Computed values

- ZrTiAs, (100) slab, about 8 Å thick, with Ta for the outermost Ti: MS1 work function Φ 3.85 eV
- TaV2Co5 (space group I4/mmm), (100) surface, 3.6 Å film: r2SCAN work function Φ 4.41 eV